DFT results

1. BaCuAgSb₂ (I4̄m2): r2SCAN+rVV10 number of electrons in occupied 5p states per Ba atom 6.0, centroid of the occupied Ba 5p PDOS (EF = 0) -14.22 eV, number of electrons in occupied 3d states per Cu atom 9.8, centroid of the occupied Cu 3d PDOS (EF = 0) -3.12 eV, number of electrons in occupied 4d states per Ag atom 9.8, centroid of the occupied Ag 4d PDOS (EF = 0) -5.62 eV
2. Ba₂Pt₆SnSb (C2/m): r²SCAN number of electrons in occupied 5p states per Ba atom 6.0, centroid of the occupied Ba 5p PDOS (EF = 0) -13.49 eV, number of electrons in occupied 5d states per Pt atom 9.2, centroid of the occupied Pt 5d PDOS (EF = 0) -3.10 eV, number of electrons in occupied 5s states per Sn atom 1.4, centroid of the occupied Sn 5s PDOS (EF = 0) -8.40 eV
3. Ca₂AuGe₂Si (Fmmm): r²SCAN number of electrons in occupied 3p states per Si atom 3.4, centroid of the occupied Si 3p PDOS (EF = 0) -3.41 eV
4. Pd₆Au₅In (Immm): r²SCAN number of electrons in occupied 5p states per In atom 2.0, centroid of the occupied In 5p PDOS (EF = 0) -3.88 eV
5. CrNiAl₁₂ (Amm2): r²SCAN number of electrons in occupied 3d states per Cr atom 5.7, centroid of the occupied Cr 3d PDOS (EF = 0) -1.73 eV, number of electrons in occupied 3d states per Ni atom 8.9, centroid of the occupied Ni 3d PDOS (EF = 0) -3.06 eV, number of electrons in occupied 3p states per Al atom 2.1, centroid of the occupied Al 3p PDOS (EF = 0) -4.44 eV
6. K2TiSi6O15 (P21): r²SCAN number of electrons in occupied 2p states per O atom 5.2, band center ε_2p − E_VBM of occupied O states -2.80 eV
7. InSn₂Sb (I4̄2d): r2SCAN+rVV10 number of electrons in occupied 5s states per In atom 1.1, centroid of the occupied In 5s PDOS (EF = 0) -6.17 eV, number of electrons in occupied 5p states per In atom 2.0, centroid of the occupied In 5p PDOS (EF = 0) -3.13 eV, number of electrons in occupied 5s states per Sn atom 1.4, centroid of the occupied Sn 5s PDOS (EF = 0) -7.72 eV
8. GaGeCl (Cmcm): r2SCAN+rVV10 number of electrons in occupied 4s states per Ga atom 1.1, band center ε_4s − E_VBM of occupied Ga states -6.79 eV, number of electrons in occupied 4p states per Ga atom 1.4, number of electrons in occupied 4s states per Ge atom 1.2, band center ε_4s − E_VBM of occupied Ge states -9.11 eV, number of electrons in occupied 4p states per Ge atom 2.8